First-principles data

formula & system & theory & remark & result \\
\hline
C at the coincidence interface of Ir(111) with TiN(001) & one solute atom per 1.02 nm², matched at 16:11 surface cells, rotated by 4.3°, TiN strained by 3.6% and 0.3% & GGA-PBEsol & the same calculation in r2SCAN missed its lab check; an idealized interface, with no sites tried inside the TiN & free-surface minus interface segregation energy per solute atom (Rice-Wang, negative = embrittling), with the solute on the Ir fracture surface 0.38 eV \\
Bi at the Σ11 (332)[1-10] symmetric tilt grain boundary in bcc Mo & one solute atom per 0.93 nm² & r²SCAN & only its sign was checked against measurements & Rice-Wang change in work of separation per solute atom, solute left in its as-cleaved position (negative if embrittling) -2.22 eV; Δ(2γ_int), solute left at its as-cleaved site -0.38 J m-2 \\